Simulation summary

Formula, Symmetry, Functional, D_calc [g/cm^3], Energy above the convex hull of competing phases [meV/atom], Energy of cohesion [eV per atom], Electronic density of states at the Fermi level N(EF) [per eV per atom]
Mo5Ru, P-3m1, r²SCAN+rVV10, 10.57, 120, 5.97, 1.13